First-principles data

When V (vanadium) (Im-3m) is calculated with WC, the near-Fermi-level density of states (DOS, window half-width ≈ 0.4 eV) is 1.681 states/eV per atom.

When Mo4NiCuAl10 (Pmmm) is calculated with PBEsol, the near-Fermi-level density of states (DOS, window half-width ≈ 0.4 eV) is 0.464 states/eV per atom.

We ran r2SCAN on a gallium-on-aluminum substitution in AuAl (Cmcm) (on 1 of 12 sublattice sites) and found that its near-Fermi-level density of states (DOS, window half-width ≈ 0.4 eV) is 0.240 states/eV per atom.

We ran HSE12s on WTi2C2Si (P6_3/mmc) and found that its near-Fermi-level density of states (DOS, window half-width ≈ 0.4 eV) is 0.360 states/eV per atom.

When a neutral lanthanum monovacancy in La3Y5S8 (R-3m) (cell size N_atoms = 32) is calculated with LDA, the near-Fermi-level density of states (DOS, window half-width ≈ 0.4 eV) is 0.448 states/eV per atom.

When FeRu2Co5Ni2 (Cm) is calculated with PBEsol, the near-Fermi-level density of states (DOS, window half-width ≈ 0.4 eV) is 1.338 states/eV per atom, the DOS spin polarization near EF is -8.12 %, the maximum spin magnetic moment on a single atom is 1.661 Bohr magnetons and the ΔE_mix vs. Cm Fe3Co5Ni2 and Cm Ru3Co5Ni2 is 6.256 meV atom⁻¹.

When a magnesium-on-lanthanum substitution in LaNi2O4 (C2/c) (on 1 of 4 sublattice sites) is calculated with PBEsol (remark: doubtful: it relaxed to a cell whose proportions differ from the given one's by over 8%), the near-Fermi-level density of states (DOS, window half-width ≈ 0.4 eV) is 0.588 states/eV per atom, the DOS spin polarization near EF is -52.79 %, the cell spin magnetic moment is 4.999 Bohr magnetons and the maximum spin magnetic moment on a single atom is 0.488 Bohr magnetons.

We ran r2SCAN+D3(BJ) on a magnesium-on-indium substitution (site 1 of 2) in Pt12PdIn3 (P4/mmm) (on 1 of 6 sublattice sites) and found that its near-Fermi-level density of states (DOS, window half-width ≈ 0.4 eV) is 0.805 states/eV per atom.

We ran HSE06 on Zr2PdNi3Al2 (P3m1) and found that its near-Fermi-level density of states (DOS, window half-width ≈ 0.4 eV) is 0.473 states/eV per atom.

When a neutral germanium monovacancy (next to 1 Ge, 3 Pd and 5 Zr) in Zr2PdGe2 (C2/m) (cell size N_atoms = 30) is calculated with HSE06, the near-Fermi-level density of states (DOS, window half-width ≈ 0.4 eV) is 0.386 states/eV per atom.

We ran WC on LuPt5As (P4/mmm) and found that its near-Fermi-level density of states (DOS, window half-width ≈ 0.4 eV) is 0.267 states/eV per atom.

We ran HSE06 on a neutral niobium-on-zirconium antisite in ZrNbGe2Sb2 (P4mm) (cell size N_atoms = 24) and found that its near-Fermi-level density of states (DOS, window half-width ≈ 0.4 eV) is 0.243 states/eV per atom.

We ran OFR2 on Mg2Ti3AlS8 (R-3m) and found that its near-Fermi-level density of states (DOS, window half-width ≈ 0.4 eV) is 0.467 states/eV per atom, its DOS spin polarization near EF is 86.25 % and its maximum spin magnetic moment on a single atom is 0.808 Bohr magnetons.

We ran r2SCAN on a neutral hydrogen interstitial defect in VNi14Ga (P4/mmm) (cell size N_atoms = 32) (remark: doubtful) and found that its near-Fermi-level density of states (DOS, window half-width ≈ 0.4 eV) is 0.942 states/eV per atom, its DOS spin polarization near EF is -61.59 %, its cell spin magnetic moment is 12.01 Bohr magnetons and its maximum spin magnetic moment on a single atom is 0.931 Bohr magnetons.

We ran HISS on Au4Ag2Cd3 (C2/m) and found that its near-Fermi-level density of states (DOS, window half-width ≈ 0.4 eV) is 0.230 states/eV per atom.

We ran r2SCAN+rVV10 on a zinc-on-indium substitution in In2Bi2Te5 (P-3m1) (on 1 of 8 sublattice sites) (remark: doubtful) and found that its near-Fermi-level density of states (DOS, window half-width ≈ 0.4 eV) is 0.318 states/eV per atom.

We ran MS-PBEl on an antimony-on-molybdenum substitution in TiMoS2Te2 (P-6m2) (on 1 of 4 sublattice sites) and found that its near-Fermi-level density of states (DOS, window half-width ≈ 0.4 eV) is 0.485 states/eV per atom.

We ran r2SCAN on Ti substituting for Si in Zr2Si (I4/mcm) (1 in 8) and found that its near-Fermi-level density of states (DOS, window half-width ≈ 0.4 eV) is 0.709 states/eV per atom.

When Ga substituting for Al (next to 8 Al, 4 Co, 1 Cu and 1 Ru) in RuCo3CuAl3 (P4mm) (1 in 12) is calculated with PBEsol, the near-Fermi-level density of states (DOS, window half-width ≈ 0.4 eV) is 0.720 states/eV per atom, the DOS spin polarization near EF is -36.26 %, the cell spin magnetic moment is 12.56 Bohr magnetons and the maximum spin magnetic moment on a single atom is 1.654 Bohr magnetons.

When a neutral lanthanum monovacancy (14-fold site) in La6CoTe2 (P31m) (cell size N_atoms = 27) is calculated with r2SCAN, the near-Fermi-level density of states (DOS, window half-width ≈ 0.4 eV) is 1.034 states/eV per atom.

We ran HSE06 on a neutral S vacancy in Sr2Sc2Bi2S (I4/mmm) (35-atom cell) and found that its near-Fermi-level density of states (DOS, window half-width ≈ 0.4 eV) is 0.767 states/eV per atom.

When Ca2AgGa3Al4 (C222) is calculated with r2SCAN, the near-Fermi-level density of states (DOS, window half-width ≈ 0.4 eV) is 0.255 states/eV per atom.

When a platinum-on-ruthenium substitution in RuIr2Co (I-4m2) (12.5% Pt-doped) is calculated with r2SCAN (remark: doubtful: the cells may be in different spin or electronic states, so their differences needn't come from the stated change), the near-Fermi-level density of states (DOS, window half-width ≈ 0.4 eV) is 0.952 states/eV per atom.

When a neutral tin-on-gold antisite (9-fold site) in BaAu2AlSn (P4/nmm) (cell size N_atoms = 30) is calculated with HSE06 (remark: doubtful: a label or description may not fit the structure that was computed), the near-Fermi-level density of states (DOS, window half-width ≈ 0.4 eV) is 0.421 states/eV per atom.

When a neutral niobium-on-palladium antisite in NbFe2Pd (P4/mmm) (cell size N_atoms = 32) is calculated with PBEsol, the near-Fermi-level density of states (DOS, window half-width ≈ 0.4 eV) is 0.965 states/eV per atom, the DOS spin polarization near EF is -42.52 %, the cell spin magnetic moment is 19.65 Bohr magnetons and the maximum spin magnetic moment on a single atom is 1.552 Bohr magnetons.

We ran HSE06 on a neutral niobium monovacancy (site 2 of 5) in Nb10Mo (C2/m) (cell size N_atoms = 33) and found that its near-Fermi-level density of states (DOS, window half-width ≈ 0.4 eV) is 1.046 states/eV per atom.

When a tungsten-on-tantalum substitution in TaPtZn2 (P4mm) (on 1 of 8 sublattice sites) is calculated with HSE06, the near-Fermi-level density of states (DOS, window half-width ≈ 0.4 eV) is 0.233 states/eV per atom.

When a neutral zinc monovacancy (4-fold site) in Zr2Zn3 (P4/mbm) (cell size N_atoms = 30) is calculated with r2SCAN, the near-Fermi-level density of states (DOS, window half-width ≈ 0.4 eV) is 0.484 states/eV per atom.

We ran HSE06 on an arsenic-on-germanium substitution in Mg3PdAl3Ge2 (P-62m) (16.7% As-doped) and found that its near-Fermi-level density of states (DOS, window half-width ≈ 0.4 eV) is 0.143 states/eV per atom.

We ran r2SCAN on a neutral silicon-on-vanadium antisite (site 1 of 5) in V12NiSi3 (Pmmm) (cell size N_atoms = 32) and found that its near-Fermi-level density of states (DOS, window half-width ≈ 0.4 eV) is 0.986 states/eV per atom.

When a gold-on-rhodium substitution (next to 4 Rh, 8 Ti and 2 V) in Ti6VRh5 (C2/m) (on 1 of 15 sublattice sites) is calculated with HSE06, the near-Fermi-level density of states (DOS, window half-width ≈ 0.4 eV) is 0.571 states/eV per atom.

When V2MoRu (P4/mmm) is calculated with GAM, the near-Fermi-level density of states (DOS, window half-width ≈ 0.4 eV) is 0.660 states/eV per atom.